First-principles data

monoclinic PbCd5Se2S3Te in #8 | PBE (remark: doubtful: it includes the strain energy of another functional's geometry) | ΔH_mix relative to PbCd5Se5Te (Cm) and PbCd5S5Te (Cm): 6.725 meV per atom